Simulation summary

Calculations on Sn₂Rh (space group I4/mcm, No. 140) with r2SCAN yield a shear modulus of 55 GPa and a Young's modulus E of 143 GPa.
With r2SCAN, we obtain for Hf4Zr2N5 (space group C2/m) a bulk modulus K of 241 GPa.
With DD-r2SCANH with spin-orbit coupling, we obtain for GaHg₂LiS₄ (space group Pmn2₁, No. 31) a difference between the lowest direct and fundamental band gaps (E_dir − Eg) in DD-r2SCANH of 0.00 eV.
Calculations on Rh₄Rb₂SiAs₃ (space group P-4m2, No. 115) with r2SCAN yield a ΔHf of -0.45 eV per atom.
Calculations on Ta4AgSe2 (space group P-4m2) with r2SCAN+rVV10 yield a ΔHf of -0.27 eV per atom.
Calculations on SnCrTe₂ (space group R-3m, No. 166) with r2SCAN+rVV10 yield a ρ of 6.54 g/cm^3, an E_hull (compound itself excluded from the hull) of 88 meV atom⁻¹, a cohesive energy per atom of 3.33 eV per atom and a density of states at the Fermi level of 0.34 per eV per atom.
Calculations on Pb₂InCu (space group Cmcm, No. 63) with r2SCAN yield a total magnetic moment per atom of 0.00 μ_B/atom.
Calculations on La12ZrPd12Sn11 (space group Amm2) with r2SCAN yield a bulk modulus K of 85 GPa.
With r2SCAN+D4, we obtain for Sb₃SeS₃ (space group P-1, No. 2) a bulk modulus K of 14 GPa.
With r2SCAN+rVV10, we obtain for Hg₅Os₃Re₂Ti₆ (space group Pmmm, No. 47) a ρ of 13.07 g/cm^3, an E_hull (compound itself excluded from the hull) of 51 meV atom⁻¹, a cohesive energy per atom of 5.08 eV per atom and a density of states at the Fermi level of 0.55 per eV per atom.
With r2SCAN, we obtain for NaSn2I5 (space group Cmcm) a volume of 44.6 A^3/atom.
Calculations on Rh₃ScGe₂ (space group Imma, No. 74) with LDA yield a total magnetic moment per atom of 0.00 μ_B/atom.
With r2SCAN+rVV10, we obtain for a (10-10)-oriented wurtzite BeTe surface (space group P6₃mc, No. 186) (against: CdTe) a semilocal IP of 5.34 eV and an electron affinity χ from a semilocal functional of 2.82 eV.
With r2SCAN+rVV10, we obtain for Nb₂Se (space group P4/nmm, No. 129) a ρ of 7.71 g/cm^3, an E_hull (compound itself excluded from the hull) of 7 meV atom⁻¹, a cohesive energy per atom of 6.04 eV per atom and a density of states at the Fermi level of 0.61 per eV per atom.
With r2SCAN, we obtain for CdPbCa₃S₅ (space group Cm, No. 8) an effective electron mass mn* in the direction of lowest mass of 1.21 m₀, a heaviest principal electron mass of 2.29 m₀, a splitting between the lowest and next conduction bands at the conduction band minimum of 1.54 eV, a minimum interband spacing to the next-higher band over near-edge electron states of 0.69 eV, an energy separation between the CBM and the opposite-spin conduction band edge of 0.00 eV and a lowest hole effective mass in any crystal direction of 0.13 m₀.
Calculations on Sn₃Al₂Zn₃N₈ (space group Pc, No. 7) with r2SCAN+rVV10 yield a volume of 12.5 A^3/atom.